Relaxed structures from a DFT study of these cases:
- the N-P pair (interstitial N and P on Ru's site) in Ru (P63/mmc); 96-site supercell
- interstitial N in Ru (P63/mmc); 96-site supercell
- P on Ru's site in Ru (P63/mmc); 96-site supercell

They can include metastable forms, forms that only their symmetry keeps from distorting, and reference structures, such as a clean host or a free molecule. Many lattices were held, and may come from another functional. Learned potentials proposed many of the starting structures, and made any amorphous part.

A supercell with interstitial N and P in place of Ru (1 N, 1 P and 95 Ru atoms), relaxed in r2SCAN:
97
Lattice="10.8325 0 0 -5.4162 9.3812 0 0 0 12.8055" pbc="T T T"
Ru 5.321 1.508 1.045
Ru 8.192 1.495 1.022
Ru 4.013 3.93 1.036
Ru 6.745 4.002 1.022
Ru 1.348 8.546 1.036
Ru -0.021 1.553 1.06
Ru 2.712 1.559 1.066
Ru -1.389 3.889 1.106
Ru 1.346 3.901 1.068
Ru -2.728 6.241 1.06
Ru 5.419 6.243 1.063
Ru -0.011 6.251 1.068
Ru 2.708 6.254 1.066
Ru -4.066 8.597 1.06
Ru -1.356 8.605 1.066
Ru 4.054 8.608 1.063
N 6.745 2.331 2.123
Ru 6.766 0.666 3.22
Ru 1.35 0.787 3.198
Ru 4.024 0.76 3.229
Ru 9.512 0.773 3.211
Ru 0.045 3.111 3.212
Ru 2.72 3.131 3.201
Ru 5.314 3.182 3.22
Ru -1.346 5.519 3.212
Ru 1.356 5.473 3.206
Ru 4.061 5.458 3.201
Ru 6.78 5.506 3.211
Ru -2.706 7.811 3.198
Ru 0.01 7.826 3.201
Ru 2.696 7.824 3.201
Ru 5.41 7.814 3.202
P 8.511 3.35 3.541
Ru 0.014 1.556 5.347
Ru 2.707 1.566 5.345
Ru 8.141 1.587 5.299
Ru 1.376 3.909 5.35
Ru 6.799 3.912 5.299
Ru -2.707 6.27 5.347
Ru 0.012 6.273 5.35
Ru 2.713 6.257 5.337
Ru 5.421 6.257 5.34
Ru -4.056 8.603 5.331
Ru -1.352 8.597 5.345
Ru 4.067 8.602 5.34
Ru 5.42 1.566 5.353
Ru 4.069 3.916 5.354
Ru -1.263 3.961 5.436
Ru 1.364 8.602 5.354
Ru 1.354 0.779 7.472
Ru 4.067 0.784 7.466
Ru 6.775 0.789 7.465
Ru 9.48 0.789 7.458
Ru 0.027 3.116 7.508
Ru 2.715 3.132 7.477
Ru 5.425 3.128 7.465
Ru 8.129 3.13 7.466
Ru -1.35 5.501 7.508
Ru 1.36 5.476 7.477
Ru 4.066 5.477 7.469
Ru 6.777 5.47 7.458
Ru -2.711 7.819 7.472
Ru 0.008 7.822 7.477
Ru 2.713 7.818 7.469
Ru 5.422 7.821 7.47
Ru 0.002 1.563 9.607
Ru 2.704 1.562 9.598
Ru 5.419 1.565 9.605
Ru 8.125 1.563 9.602
Ru -1.351 3.91 9.616
Ru 1.357 3.913 9.612
Ru 4.059 3.911 9.599
Ru 6.77 3.91 9.602
Ru -2.707 6.256 9.607
Ru 0.005 6.255 9.612
Ru 2.707 6.254 9.602
Ru 5.415 6.257 9.598
Ru -4.062 8.599 9.606
Ru -1.358 8.597 9.598
Ru 1.354 8.595 9.599
Ru 4.064 8.597 9.598
Ru 1.35 0.784 11.738
Ru 4.049 0.774 11.706
Ru 6.767 0.771 11.717
Ru 9.489 0.773 11.706
Ru 2.699 3.125 11.728
Ru 5.405 3.13 11.717
Ru 8.122 3.126 11.734
Ru 1.351 5.47 11.748
Ru 4.055 5.476 11.728
Ru 6.768 5.486 11.706
Ru -2.708 7.813 11.738
Ru -0.006 7.81 11.728
Ru 2.708 7.809 11.728
Ru 5.41 7.814 11.734
Ru -0.01 3.125 11.753
Ru -1.36 5.465 11.753

A supercell with interstitial N and P in place of Ru (1 N, 1 P and 95 Ru atoms), relaxed in r2SCAN:
97
Lattice="10.8325 0 0 -5.4162 9.3812 0 0 0 12.8055" pbc="T T T"
Ru 5.321 1.509 1.027
Ru 8.213 1.492 1.037
Ru 4.03 3.929 1.04
P -1.207 3.994 0.97
Ru 6.753 4.021 1.037
Ru 1.356 8.561 1.04
Ru -0.005 1.523 1.067
Ru 2.716 1.56 1.066
Ru 1.362 3.915 1.075
Ru 5.421 6.25 1.066
Ru -2.745 6.27 1.067
Ru 0.009 6.258 1.075
Ru 2.704 6.252 1.069
Ru -4.062 8.6 1.065
Ru -1.353 8.608 1.066
Ru 4.061 8.606 1.066
N 6.778 2.35 2.172
Ru 8.272 3.212 3.147
Ru 6.764 0.66 3.238
Ru 1.355 0.785 3.204
Ru 4.028 0.762 3.226
Ru 9.514 0.759 3.225
Ru 0.004 3.129 3.213
Ru 2.723 3.134 3.204
Ru 5.308 3.183 3.238
Ru -1.35 5.474 3.213
Ru 1.36 5.476 3.213
Ru 4.064 5.46 3.208
Ru 6.768 5.515 3.225
Ru -2.704 7.817 3.204
Ru 0.013 7.827 3.204
Ru 2.698 7.826 3.208
Ru 5.414 7.816 3.205
Ru 0.005 1.563 5.34
Ru 2.705 1.563 5.344
Ru 8.132 1.57 5.338
Ru -1.347 3.913 5.334
Ru 1.359 3.907 5.341
Ru 6.78 3.912 5.338
Ru -2.706 6.259 5.34
Ru 0.001 6.26 5.341
Ru 2.709 6.255 5.34
Ru 5.418 6.259 5.343
Ru -4.06 8.601 5.336
Ru -1.356 8.597 5.344
Ru 4.067 8.599 5.343
Ru 5.413 1.562 5.353
Ru 4.053 3.916 5.365
Ru 1.355 8.588 5.365
Ru 1.355 0.779 7.471
Ru 4.06 0.78 7.471
Ru 6.774 0.781 7.469
Ru 9.481 0.787 7.466
Ru 0.003 3.127 7.476
Ru 2.706 3.129 7.475
Ru 5.417 3.13 7.469
Ru 8.128 3.129 7.461
Ru -1.352 5.475 7.476
Ru 1.351 5.471 7.47
Ru 4.06 5.476 7.476
Ru 6.776 5.472 7.466
Ru -2.71 7.82 7.471
Ru 0 7.815 7.475
Ru 2.711 7.814 7.476
Ru 5.419 7.819 7.471
Ru 0.001 1.56 9.598
Ru 2.705 1.562 9.604
Ru 5.415 1.563 9.6
Ru 8.127 1.563 9.605
Ru -1.355 3.908 9.614
Ru 1.354 3.912 9.606
Ru 4.059 3.908 9.6
Ru 6.771 3.911 9.605
Ru -2.711 6.257 9.598
Ru 0.003 6.252 9.606
Ru 2.702 6.251 9.604
Ru 5.419 6.254 9.601
Ru -4.061 8.6 9.603
Ru -1.357 8.597 9.604
Ru 1.352 8.597 9.6
Ru 4.063 8.602 9.601
Ru 1.352 0.784 11.735
Ru 4.052 0.776 11.716
Ru 6.769 0.775 11.723
Ru 9.488 0.772 11.716
Ru -0.004 3.126 11.743
Ru 2.699 3.13 11.731
Ru 5.41 3.13 11.723
Ru 8.132 3.132 11.734
Ru -1.357 5.469 11.743
Ru 1.356 5.473 11.739
Ru 4.057 5.475 11.727
Ru 6.766 5.485 11.716
Ru -2.708 7.815 11.735
Ru -0.003 7.808 11.731
Ru 2.708 7.812 11.727
Ru 5.414 7.816 11.73

A supercell with interstitial N and P in place of Ru (1 N, 1 P and 95 Ru atoms), relaxed in r2SCAN:
97
Lattice="10.8325 0 0 -5.4162 9.3812 0 0 0 12.8055" pbc="T T T"
Ru 5.236 1.46 0.844
Ru 8.227 1.509 1.045
Ru 4.03 3.928 1.046
Ru 6.774 4.025 1.045
Ru 1.355 8.561 1.046
Ru -0.01 1.556 1.066
Ru 2.694 1.569 1.086
Ru -1.322 3.928 1.055
Ru 1.353 3.906 1.075
Ru -2.72 6.249 1.066
Ru 5.424 6.247 1.071
Ru -0.003 6.255 1.075
Ru 2.715 6.258 1.074
Ru -4.07 8.595 1.079
Ru -1.356 8.585 1.086
Ru 4.06 8.61 1.071
N 6.622 2.26 1.956
Ru 6.762 0.701 3.23
Ru 1.348 0.786 3.206
Ru 4.035 0.766 3.21
Ru 9.51 0.767 3.232
Ru -0.011 3.128 3.205
Ru 2.723 3.129 3.201
Ru 5.343 3.16 3.23
Ru 8.179 3.159 3.232
Ru -1.359 5.462 3.205
Ru 1.354 5.472 3.211
Ru 4.064 5.456 3.208
Ru 6.773 5.507 3.232
Ru -2.707 7.81 3.206
Ru 0.009 7.83 3.201
Ru 2.695 7.827 3.208
Ru 5.413 7.816 3.206
Ru 0.003 1.563 5.344
Ru 2.704 1.566 5.344
Ru 8.128 1.559 5.348
Ru -1.349 3.912 5.348
Ru 1.353 3.907 5.336
Ru 6.768 3.915 5.348
Ru -2.707 6.257 5.344
Ru -0.002 6.254 5.336
Ru 2.711 6.256 5.338
Ru 5.414 6.259 5.341
Ru -4.06 8.601 5.337
Ru -1.354 8.595 5.344
Ru 4.065 8.595 5.341
Ru 5.407 1.558 5.354
Ru 4.053 3.909 5.371
Ru 1.349 8.591 5.371
Ru 1.354 0.78 7.471
Ru 4.061 0.781 7.492
Ru 6.769 0.78 7.474
Ru 9.484 0.782 7.471
Ru 0.002 3.13 7.474
Ru 2.704 3.128 7.469
Ru 5.414 3.127 7.474
Ru 8.128 3.129 7.465
Ru -1.35 5.472 7.474
Ru 1.354 5.472 7.463
Ru 4.063 5.476 7.475
Ru 6.773 5.477 7.471
Ru -2.71 7.818 7.471
Ru -0.001 7.814 7.469
Ru 2.711 7.817 7.475
Ru 5.422 7.821 7.47
Ru 0.008 1.563 9.603
Ru 2.717 1.571 9.609
Ru 5.41 1.56 9.618
Ru 8.134 1.568 9.597
Ru -1.349 3.912 9.604
Ru 1.357 3.913 9.602
Ru 4.059 3.919 9.598
Ru 6.779 3.915 9.597
Ru -2.705 6.262 9.603
Ru 0.005 6.255 9.602
Ru 2.707 6.254 9.598
Ru 5.418 6.26 9.599
Ru -4.062 8.6 9.603
Ru -1.343 8.603 9.609
Ru 1.362 8.591 9.598
Ru 4.068 8.597 9.599
P 3.878 0.675 11.638
Ru 1.348 0.772 11.743
Ru 6.813 0.76 11.7
Ru 9.475 0.781 11.72
Ru 0.008 3.129 11.734
Ru 8.132 3.132 11.721
Ru 2.706 3.16 11.736
Ru 5.419 3.175 11.7
Ru -1.349 5.479 11.734
Ru 1.353 5.472 11.746
Ru 4.06 5.476 11.731
Ru 6.768 5.47 11.72
Ru -2.72 7.817 11.743
Ru 0.028 7.799 11.736
Ru 2.71 7.814 11.731
Ru 5.424 7.822 11.737

A supercell with interstitial N and P in place of Ru (1 N, 1 P and 95 Ru atoms), relaxed in r2SCAN:
97
Lattice="10.8325 0 0 -5.4162 9.3812 0 0 0 12.8055" pbc="T T T"
Ru 8.122 1.479 1.035
Ru -1.282 3.953 1.035
Ru 6.692 3.954 1.035
Ru 0.012 1.557 1.068
Ru 2.707 1.562 1.063
Ru 5.402 1.556 1.068
Ru 1.352 3.907 1.063
Ru 4.061 3.908 1.062
Ru -2.709 6.271 1.068
Ru -0.002 6.254 1.063
Ru 2.707 6.255 1.066
Ru 5.416 6.255 1.062
Ru -4.061 8.601 1.063
Ru -1.357 8.601 1.063
Ru 1.353 8.601 1.063
Ru 4.063 8.602 1.063
N 8.117 3.132 2.089
Ru 6.731 0.739 3.205
Ru 9.514 0.743 3.206
Ru 1.352 0.783 3.203
Ru 4.062 0.782 3.203
Ru 0.051 3.116 3.206
Ru 2.71 3.133 3.201
Ru 5.358 3.114 3.204
Ru -1.336 5.528 3.205
Ru 1.347 5.469 3.201
Ru 4.069 5.469 3.201
Ru 6.752 5.529 3.204
Ru -2.708 7.817 3.203
Ru 0.005 7.815 3.201
Ru 2.708 7.825 3.201
Ru 5.412 7.813 3.201
P 8.162 3.105 3.754
Ru 0.012 1.557 5.337
Ru 2.708 1.563 5.339
Ru 5.405 1.556 5.336
Ru 1.359 3.908 5.344
Ru 4.062 3.908 5.344
Ru 6.735 3.929 5.349
Ru -2.707 6.267 5.336
Ru 0.001 6.258 5.345
Ru 2.709 6.254 5.333
Ru 5.417 6.255 5.344
Ru -4.061 8.6 5.339
Ru -1.354 8.599 5.34
Ru 1.352 8.596 5.345
Ru 4.066 8.596 5.344
Ru 8.124 1.505 5.369
Ru -1.303 3.938 5.369
Ru 1.355 0.781 7.471
Ru 4.061 0.781 7.47
Ru 6.76 0.776 7.485
Ru 9.49 0.775 7.485
Ru 0.011 3.121 7.485
Ru 2.709 3.127 7.476
Ru 5.41 3.121 7.48
Ru 8.125 3.127 7.467
Ru -1.354 5.485 7.485
Ru 1.356 5.473 7.471
Ru 4.062 5.472 7.47
Ru 6.772 5.481 7.48
Ru -2.708 7.819 7.47
Ru 0 7.817 7.477
Ru 2.709 7.815 7.471
Ru 5.417 7.817 7.476
Ru 0.003 1.562 9.599
Ru 2.708 1.561 9.605
Ru 5.413 1.562 9.597
Ru 8.124 1.559 9.6
Ru -1.35 3.911 9.6
Ru 1.357 3.91 9.606
Ru 4.061 3.909 9.605
Ru 6.766 3.911 9.599
Ru -2.709 6.257 9.597
Ru 0.002 6.256 9.606
Ru 2.708 6.254 9.604
Ru 5.415 6.255 9.605
Ru -4.06 8.6 9.605
Ru -1.356 8.6 9.605
Ru 1.354 8.596 9.606
Ru 4.063 8.597 9.606
Ru 1.353 0.782 11.732
Ru 4.061 0.782 11.732
Ru 6.764 0.778 11.732
Ru 9.483 0.778 11.732
Ru 0.006 3.125 11.732
Ru 2.708 3.127 11.733
Ru 5.408 3.124 11.731
Ru 8.124 3.127 11.71
Ru -1.354 5.48 11.732
Ru 1.356 5.474 11.734
Ru 4.059 5.474 11.732
Ru 6.769 5.481 11.731
Ru -2.708 7.818 11.732
Ru 0 7.818 11.734
Ru 2.708 7.815 11.734
Ru 5.416 7.818 11.733

A supercell with interstitial N and P in place of Ru (1 N, 1 P and 95 Ru atoms), relaxed in r2SCAN:
97
Lattice="10.8325 0 0 -5.4162 9.3812 0 0 0 12.8055" pbc="T T T"
Ru 0.039 1.541 1.038
Ru 8.137 1.519 1.041
Ru -1.309 3.92 1.041
Ru 6.771 3.908 1.015
Ru 2.72 1.56 1.068
Ru 5.427 1.559 1.063
Ru 1.382 3.909 1.051
Ru 4.075 3.898 1.067
Ru -2.699 6.247 1.063
Ru 0.004 6.241 1.062
Ru 5.432 6.248 1.067
Ru 2.714 6.251 1.071
Ru -4.053 8.591 1.068
Ru -1.348 8.596 1.062
Ru 1.368 8.602 1.062
Ru 4.076 8.575 1.051
N 8.922 2.666 2.54
Ru 6.729 0.743 3.204
Ru 9.49 0.737 3.192
Ru 1.368 0.774 3.203
Ru 4.067 0.786 3.2
Ru 0.045 3.139 3.192
Ru 2.712 3.126 3.205
Ru 5.427 3.107 3.198
Ru -1.341 5.527 3.204
Ru 1.358 5.459 3.203
Ru 4.072 5.467 3.204
Ru 6.794 5.473 3.198
Ru -2.71 7.811 3.2
Ru 0.012 7.811 3.2
Ru 2.722 7.821 3.203
Ru 5.419 7.815 3.205
P 7.798 3.315 3.621
Ru -0.011 1.57 5.343
Ru 2.703 1.567 5.336
Ru 5.403 1.556 5.346
Ru 8.103 1.563 5.331
Ru -1.364 3.928 5.331
Ru 1.339 3.907 5.336
Ru 4.049 3.905 5.343
Ru -2.708 6.269 5.346
Ru -0.002 6.256 5.342
Ru 2.705 6.256 5.335
Ru 5.413 6.268 5.343
Ru -4.067 8.602 5.336
Ru -1.36 8.603 5.336
Ru 1.351 8.6 5.342
Ru 4.057 8.613 5.336
Ru 6.685 3.958 5.464
Ru 1.344 0.788 7.468
Ru 4.055 0.782 7.472
Ru 6.757 0.785 7.472
Ru 9.474 0.788 7.473
Ru -0.008 3.128 7.473
Ru 2.696 3.132 7.473
Ru 5.38 3.115 7.51
Ru 8.12 3.129 7.478
Ru -1.363 5.482 7.472
Ru 1.348 5.476 7.469
Ru 4.05 5.479 7.471
Ru 6.762 5.51 7.51
Ru -2.712 7.824 7.472
Ru -0.008 7.822 7.472
Ru 2.702 7.821 7.469
Ru 5.406 7.825 7.473
Ru -0.005 1.566 9.603
Ru 2.704 1.564 9.602
Ru 5.411 1.561 9.608
Ru 8.12 1.562 9.602
Ru -1.354 3.914 9.602
Ru 1.354 3.911 9.601
Ru 4.049 3.917 9.609
Ru 6.764 3.913 9.607
Ru -2.709 6.26 9.608
Ru -0.001 6.259 9.604
Ru 2.704 6.256 9.605
Ru 5.403 6.261 9.609
Ru -4.065 8.603 9.602
Ru -1.357 8.601 9.605
Ru 1.349 8.598 9.604
Ru 4.06 8.598 9.601
Ru 1.361 0.778 11.732
Ru 4.065 0.782 11.737
Ru 6.764 0.773 11.724
Ru 9.483 0.772 11.722
Ru 0.011 3.128 11.722
Ru 2.715 3.124 11.734
Ru 5.416 3.12 11.731
Ru 8.126 3.126 11.724
Ru -1.349 5.482 11.724
Ru 1.361 5.472 11.736
Ru 4.063 5.472 11.748
Ru 6.776 5.476 11.731
Ru -2.707 7.815 11.737
Ru 0.006 7.814 11.739
Ru 2.712 7.812 11.736
Ru 5.422 7.813 11.734
